1. rhombohedral Ca₂Ga₄SO₇ (space group R3m): WC (remark: doubtful: it includes the strain energy of another functional's geometry) formation enthalpy -2.01 eV/atom
2. LiIBr2 (space group R-3m): PBEsol formation enthalpy -0.96 eV/atom
3. monoclinic Bi₄Se₄Br₃Cl (space group Cm): rVV10 formation enthalpy -0.70 eV/atom
4. LaPtAs (space group I41md): MS-PBEl formation enthalpy -1.35 eV/atom
5. orthorhombic Cs₂ZnCl₃F₂ (space group Amm2): MS-B86bl formation enthalpy -1.62 eV/atom
6. tetragonal Zn₃AgCu₂ (space group P4/mmm): PBEsol formation enthalpy -0.09 eV/atom
7. monoclinic ordered InAs₀.₅Sb₀.₅ (space group Cm): BEEF-vdW formation enthalpy -0.15 eV/atom
8. monoclinic Ru₂RhCo (space group P2/m): optB86b-vdW formation enthalpy 0.13 eV/atom
9. trigonal CrTaAs₂ (space group P3̄m1): r2SCAN formation enthalpy -0.45 eV/atom
10. tetragonal CaTiNi₂ (space group P4/mmm): PBEsol formation enthalpy -0.24 eV/atom
11. cubic Sc₂IrZn (space group Fm3̄m): vdW-DF-cx (remark: doubtful: it includes the strain energy of another functional's geometry) formation enthalpy -0.76 eV/atom
12. rhombohedral BaSrHf₂O₆ (space group R3): PBEsol formation enthalpy -3.33 eV/atom